According to HSE06+D3, CuBO$_{2}$ in C2/c has a density of 4.049 g/cm³, a mean nearest-neighbour distance of 1.576 Å, a lattice parameter along the a axis of 5.714 Å, a b-axis lattice constant of 8.155 Å, a cell length c of 4.040 Å and a conventional unit cell angle β of 112.1 deg.
According to CAM-B3LYP, In$_{2}$K$_{3}$Br$_{5}$ in I4/mmm has a volume per atom of 37.9 Å^3/atom.
According to DFT (PBEsol), ZnPt5P in P4/mmm has a volume per atom of 14.8 Å^3/atom.
According to HSE06 hybrid DFT, Ga$_{3}$PtMg$_{3}$Ge$_{2}$ in P$\bar{6}$2m has a ΔE$_{f}$ of -0.41 eV/atom.